[r²SCAN] AuPd2Pt (R-3m): principal component of the electric field gradient at the gold site = 1.33 ×10²¹ V/m², EFG asymmetry parameter η at the Au site = 0.00, magnitude of the Au quadrupole coupling constant = 17.6 MHz, frequency of the uppermost Au NQR line = 8.78 MHz